DFT results

| Formula | Symmetry | Case | Functional | Remark | Result |
|---|---|---|---|---|---|
| diamond (C) | - | silicon interstitial | DD-RSH-CAM | a lower state may be missing; a charge may not be stable; this method missed its lab check | transition level above valence band (+2/+1) 0.01 eV; transition level below conduction band (+2/+1) 5.55 eV |
| β-N<sub>4</sub>Si<sub>3</sub> | - | substitutional vanadium impurity at the silicon site, net spin 0 μB at charge +1 and 1 μB at charge 0 | r²SCAN | this method missed its lab check | transition level above valence band (+1/0) 0.94 eV; transition level below conduction band (+1/0) 4.05 eV |
| monoclinic O<sub>2</sub>Zr | - | substitutional germanium impurity at the zirconium site | r2SCAN with HSE06 band edges | the host's gap may be too narrow; the carriers probably lie mostly on the host's atoms | transition level above valence band (0/-2) 3.74 eV; transition level below conduction band (0/-2) 1.47 eV |
| B-Ta2O5 | C2/c | Ag on Ta's site | HSE | less sure for a partly filled d or f shell; the host's gap is unsure | transition level above valence band (+3/-2) 1.45 eV; transition level below conduction band (+3/-2) 3.31 eV; transition level above valence band (-2/-3) 1.93 eV; transition level below conduction band (-2/-3) 2.83 eV; transition level above valence band (-3/-4) 3.00 eV; transition level below conduction band (-3/-4) 1.76 eV |
| Ru atom dissolved interstitially in amorphous Ta<sub>2</sub>O<sub>5</sub> | - | mean over cells' lowest sites | DD-PBE0 on r2SCAN geometries | not checked against measurements; a learned potential made the glass | transition level above valence band (+4/+3) 2.26 eV; transition level above valence band (+3/+2) 2.96 eV; transition level above valence band (+2/+1) 3.64 eV; transition level above valence band (+1/0) 3.70 eV |
| Cl on Se's site beside Cl on Se's site in the same plane in free-standing monolayer 2H-WSe2 | - | - | HSE | such values missed their lab check | transition level above valence band (+2/+1) 0.35 eV; transition level below conduction band (+2/+1) 1.73 eV; transition level relative to the vacuum level (+2/+1) -5.12 eV; transition level above valence band (+1/0) 1.15 eV; transition level below conduction band (+1/0) 0.92 eV; transition level relative to the vacuum level (+1/0) -4.32 eV |
| O at an interstitial site in amorphous In-Ga oxide (In:Ga = 1:1 at. ratio) | - | at a site where it rests at charge 0 as a peroxide ion, with O bonded to Ga at 1.89 Å, In at 2.21 Å, and O bonded to In at 2.15 Å, Ga at 2.27 Å, In at 2.37 Å | r²SCAN | a learned potential made the glass; not checked against measurements, and a related check on crystals missed; one site in one model | transition level above valence band (0/-2) 0.75 eV |
| zinc-blende InAs | F-43m | Bi on In's site | r2SCAN+rVV10 with HSE06 band edges | spin-orbit coupling matters here, and is left out; a charge may not be stable; a lower state may be missing; this method missed its lab check | transition level above valence band (+2/+1) 0.06 eV; transition level below conduction band (+2/+1) 0.37 eV |
| α-quartz SiO2 | P3221 | As on Si's site next to F on O's site, in its lowest form at each charge | r²SCAN | not checked against measurements | transition level above valence band (0/-2) 6.03 eV; pressure coefficient of the transition level's height above the valence band (0/-2) -49 meV/GPa; pressure coefficient of the transition level's depth below the conduction band (0/-2) 142 meV/GPa |
| tausonite (O<sub>3</sub>SrTi) | - | substitutional tungsten impurity at the strontium site | HSE | spin-orbit coupling matters here, and is left out; less sure for a partly filled d or f shell; the host's gap is unsure | transition level above valence band (+4/+2) 2.83 eV; transition level below conduction band (+4/+2) 0.50 eV |
| 3C-SiC | F-43m | interstitial B | DD-RSH-CAM | a lower state may be missing; a charge may not be stable; this method missed its lab check | transition level above valence band (+3/+2) 1.53 eV; transition level below conduction band (+3/+2) 0.91 eV; transition level above valence band (+2/+1) 1.72 eV; transition level below conduction band (+2/+1) 0.72 eV |
| Tl_i in a-SiCN:H ([H] = 39 at.%) | - | mean over cells' lowest sites | r2SCAN+rVV10 on r2SCAN geometries | not checked against measurements; the glass is a bond-switching model; a charge between them is left out, as it didn't stay on the guest; inside a band | transition level above valence band (+3/+1) -0.47 eV |
| cubic AlSb | F-43m, No. 216 | substitutional tungsten impurity at the aluminum site | HSE | spin-orbit coupling matters here, and is left out; less sure for a partly filled d or f shell | transition level above valence band (+1/0) 0.76 eV; transition level below conduction band (+1/0) 0.99 eV; transition level above valence band (0/-1) 1.17 eV; transition level below conduction band (0/-1) 0.59 eV |
| Ta3N5 | Cmcm | interstitial Zn | DD-RSH-CAM + a hydrogenic model with r2SCAN's band mass | a lower state may be missing; this method missed its lab check | transition level above valence band (+2/+1) 2.29 eV; transition level below conduction band (+2/+1) 0.01 eV; transition level above valence band (+1/0) 2.30 eV; transition level below conduction band (+1/0) 0.00 eV |
| polar orthorhombic HfO<sub>2</sub> | Pca2<sub>1</sub>, No. 29 | substitutional tantalum impurity at the hafnium site, net spin 1 μB at charge 0 and 2 μB at charge -1 | DD-r2SCAN | - | transition level above valence band (0/-1) 5.51 eV; transition level below conduction band (0/-1) 1.37 eV |
| BN | F-43m | interstitial B, in its lowest form at each charge | DD-r2SCAN | not checked against measurements | transition level above valence band (+3/+1) 2.55 eV; pressure coefficient of the transition level's height above the valence band (+3/+1) 10 meV/GPa; pressure coefficient of the transition level's depth below the conduction band (+3/+1) -6 meV/GPa |